Calculated properties

[r²SCAN] indium gallium zinc oxide (space group R3m), substitutional B impurity at the In site (B(In)), q=+3, 1 unpaired electron, B off its site, ordered cell: on-site force constant of B along the softest direction = 21.8 eV/Å², B self-force constant in the principal direction of intermediate stiffness = 24.1 eV/Å², largest eigenvalue of the on-site force-constant matrix of B = 27.9 eV/Å²